First-principles data

Calculations on sodium tin sulfide (Na3Sn4S8) in C2/m with r2SCAN+rVV10 yield a shear modulus of 27 GPa and a Young's modulus of 68 GPa.

Calculations on Sc3Ir3Ge2B in P-62m with r2SCAN yield a shear modulus of 105 GPa and a Young's modulus of 263 GPa.

Calculations on GdPb3 intermetallic in Pm-3m with r2SCAN yield a shear modulus of 12 GPa and a Young's modulus of 33 GPa.

With r2SCAN, we obtain for zirconium manganese silicide (Zr3Mn4Si4) in Immm a shear modulus of 98 GPa and a Young's modulus of 234 GPa.

With r2SCAN, we obtain for yttrium scandium oxide (YScO2) in R-3m a shear modulus of 57 GPa and a Young's modulus of 148 GPa.

Calculations on calcium magnesium phosphide (CaMg2P2) in P-3m1 with r2SCAN+rVV10 yield a shear modulus of 47 GPa and a Young's modulus of 112 GPa.

Calculations on InVO4 in Cmcm with r2SCAN yield a shear modulus of 45 GPa and a Young's modulus of 115 GPa.

Calculations on Ta2N in P-3m1 with r2SCAN yield a shear modulus of 119 GPa and a Young's modulus of 314 GPa. When Ta2N (P63/mmc) is measured, the Young's modulus is 400 GPa (film, vacuum annealed at 600 C, on sapphire, nanoindentation).

With r2SCAN+rVV10, we obtain for potassium barium antimonide (KBaSb) in P-62m a shear modulus of 14 GPa and a Young's modulus of 36 GPa.

Calculations on cobalt scandium telluride (CoScTe) in F-43m with PBEsol yield a shear modulus of 74 GPa and a Young's modulus of 186 GPa.

With r2SCAN, we obtain for copper magnesium aluminum sulfide (CuMg2AlS4) in I-42m a shear modulus of 26 GPa and a Young's modulus of 71 GPa.

With PBEsol, we obtain for Y2Zn3 intermetallic in Cmcm a shear modulus of 33 GPa and a Young's modulus of 84 GPa.

Calculations on silver zinc gallium telluride (AgZnGaTe3) in Cm with r2SCAN+rVV10 yield a shear modulus of 19 GPa and a Young's modulus of 52 GPa.

Calculations on lanthanum silver oxide (LaAgO2) in R-3m with r2SCAN yield a shear modulus of 23 GPa and a Young's modulus of 64 GPa.

With r2SCAN+rVV10, we obtain for TlIBr in I4/mmm a shear modulus of 5 GPa and a Young's modulus of 14 GPa.

With r2SCAN+D4, we obtain for GeS in Cmcm a shear modulus of 19 GPa and a Young's modulus of 46 GPa.

Calculations on magnesium vanadium oxide (MgVO3) in Cmcm with r2SCAN+U yield a shear modulus of 37 GPa and a Young's modulus of 100 GPa.

Calculations on sodium copper iron oxide (Na4Cu3FeO8) in R-3m with r2SCAN yield a shear modulus of 79 GPa and a Young's modulus of 197 GPa.

With r2SCAN, we obtain for potassium zinc tungsten oxide (K4ZnW3O12) in P-1 a shear modulus of 14 GPa and a Young's modulus of 36 GPa.

With r2SCAN, we obtain for indium aluminum oxide (In3AlO6) in R3 a shear modulus of 83 GPa and a Young's modulus of 217 GPa.

With r2SCAN+rVV10, we obtain for Sr2AuBi intermetallic in Fm-3m a shear modulus of 24 GPa and a Young's modulus of 59 GPa.

With r2SCAN+rVV10, we obtain for B1 BaO a shear modulus of 38 GPa and a Young's modulus of 99 GPa. In experiments on it, the shear modulus is 36.7 GPa (rock salt, 280 K, adiabatic, Hill average of single-crystal constants, ultrasonic pulse).

With r2SCAN+rVV10, we obtain for CaTl3 intermetallic in Pm-3m a shear modulus of 17 GPa and a Young's modulus of 46 GPa.

With r2SCAN, we obtain for half-Heusler MgCuSn a shear modulus of 41 GPa and a Young's modulus of 104 GPa.

Calculations on Sr3La2Ge3O12 in Ia-3d with r2SCAN yield a shear modulus of 38.4 GPa and a Young's modulus of 102 GPa.

Calculations on double perovskite Ca2FeOsO6 in P21/c with r2SCAN yield a shear modulus of 82 GPa and a Young's modulus of 214 GPa.

With r2SCAN+rVV10, we obtain for BaGa2SiS6 in P1 a shear modulus of 22 GPa and a Young's modulus of 55 GPa.

Calculations on Zn3Al2S6 in R3 with r2SCAN yield a shear modulus of 30 GPa and a Young's modulus of 76 GPa.

Calculations on Pd2Ga3 intermetallic in P-3m1 (non-spin-polarized) with r2SCAN yield a shear modulus of 44 GPa and a Young's modulus of 118 GPa.

Calculations on MgBeGe2As4 in I-4 with r2SCAN+rVV10 yield a shear modulus of 39 GPa and a Young's modulus of 99 GPa.

Calculations on indium aluminum antimonide (InAl3Sb4) in P-43m with r2SCAN+rVV10 yield a shear modulus of 29 GPa and a Young's modulus of 74 GPa.

Calculations on foordite (SnNb2O6) with r2SCAN yield a shear modulus of 59 GPa and a Young's modulus of 150 GPa.